First-principles data

G0W0@r2SCAN predicts that SnInI3 (Pnma) has an electron energy at the onset of rapid impact ionization from G0W0 of 5.6 eV, an onset energy of fast impact ionization for holes (G0W0) of 4.8 eV, a G0W0 electron lifetime at 15 eV above the CBM of 0.53 fs and a one-shot GW band gap adopted for the impact-ionization rate calculation of 1.96 eV.
DFT (r2SCAN) predicts that the (10-10) surface of hexagonal delafossite ScCuO2 has an E_surf of 0.91 J/m².